First-principles data

DFT (PBEsol) predicts that Cu2CdGeS4 (copper cadmium germanium sulfide) (Ama2, No. 40) has an enthalpy of formation of -0.35 eV/atom.